DFT results

1. RbCm₂F₈ (No. 12): r2SCAN sizes of spin moments (with spin-orbit coupling, Cm) 5.82 μB, net spin moment (with spin-orbit coupling) 12.63 μB per formula unit
2. K₄Cm₂(CO₃)₃F₄ (No. 5): r2SCAN sizes of spin moments (with spin-orbit coupling, Cm) 6.19 μB
3. Rb₁₂PuO₇ (No. 148): r2SCAN+rVV10 sizes of spin moments (with spin-orbit coupling, Pu) 0.09 μB, net spin moment (with spin-orbit coupling) 0.04 μB per formula unit
4. Fr₂NpI₆ (No. 225): r2SCAN+rVV10 sizes of spin moments (with spin-orbit coupling, Np) 2.99 μB